## HgZn4Te5 (R3m, no. 160)
an optimally tuned hybrid (PBE-based, with a spin-orbit correction) results
computed smallest vertical gap minus fundamental gap at the optimally tuned hybrid level: 0.00 eV

## La3MgAlS7 (P6_3, no. 173)
a calculation of effective masses (r2SCAN on HSE06's structure, without spin-orbit coupling) results
electron density-of-states effective mass: 1.61 m_e
m*_DOS,h: 1.81 m_e
average hole effective mass: 1.26 m_e
closest approach in energy of the next band to the lowest conduction band in the vicinity of the CBM: 0.22 eV
lightest principal electron mass: 1.15 m_e
m*_e along the heaviest axis: 1.15 m_e

## Ag16Al7B8AsO32 (I-4, no. 82)
DFT-HSE06 results
E_form: -1.64 eV per atom

## Ga8BiAs7 (F-43m, no. 216)
HSEsol results
E_form: -0.36 eV per atom

## Rb2ZrTe3 (P2_1/c, no. 14)
DFT-HSE06 results
computed electronic band gap: 0.86 eV

## Pt3TlAs (P4/nmm), (001) surface
r2SCAN+rVV10 results
surface energy per unit area: 1.01 J/m2

## CaSn2F6 (P-1, no. 2)
r2SCAN+U, scaled to measurement results
photoluminescence (PL) emission energy of divalent manganese from r2SCAN with a Hubbard U correction: 2.29 eV

## Cu2CdSiSe3S (Cm)
DFT-HSE06 results
computed smallest direct band-gap energy E_g,dir: 1.69 eV
computed band gap with SOC: 1.64 eV

## Cd4Te2SeS (I-42m), interstitial F
r2SCAN+rVV10, against HSE06's band edges results
donor energy level below the bottom of the conduction band: 1.29 eV

## SrYCuTe3 (Cmcm, no. 63)
r2SCAN+rVV10 results
magnetization M: 0.00 Bohr magnetons per atom

## CdIn2S4 (I-4)
r2SCAN+rVV10 results
theoretical density: 4.38 g/cm3
crystal binding energy relative to isolated atoms: 3.46 eV per atom
experiment: CdIn2S4 (spinel, Fd-3m): density = 4.934 g/cm³ (calculated from X-ray cell)

## ZrTi7O16(11-1) surface (P1, no. 1)
DFT-r2SCAN results
surface energy per unit area: 1.13 J/m2